formula, case, method, remark, "log10 of the equilibrium fractional coverage by the intact molecule at 250 °C, ignoring reactions"
methylated a-SiO2 (SiOCH model) with 2.8 Si-CH3 and 1.4 OH per nm², "(benzene)(1,3-cyclohexadiene)ruthenium adsorbed on a full inhibitor layer of bis(dimethylamino)dimethylsilane (bound by SiMe2(NMe2)2 + H* → SiC4H12N* + C2H7N; 0.7 per nm²), 1.45 nm² cell, gas at 10 Pa", transition-state theory on HSE06-D3(BJ)//r2SCAN+rVV10, not checked against measurements; one patch of a glass that a learned potential made; the slab may have a lower form; with estimated vibrations, -7.5